crystal  space group  system  method  result
SnSi3Ge4  Amm2  neutral Si-on-Sn antisite, under -2% of biaxial strain in the (001) plane, 32-atom cell  DFT (PBE)  mean radial shift ⟨Δr⟩ of the defect's first neighbours (negative if inward) -0.168 Å; largest host-atom relaxation distance 0.183 Å
Sc2TiSiO7  Cm  -  MACE-MPA-0 (machine-learned potential)  bulk elastic modulus 137 GPa
LaCo3Ni2 intermetallic  Cmmm  -  MACE-MPA-0 (machine-learned potential)  formation energy per atom -0.1 eV/atom
LiOH  -  neutral vacant Li site (Va_Li) in a sheet, supercell of 24 atoms  r2SCAN meta-GGA  height difference Δz between the highest and lowest atoms 3.652 Å; mean radial shift ⟨Δr⟩ of the defect's first neighbours (negative if inward) 0.178 Å; largest host-atom relaxation distance 0.181 Å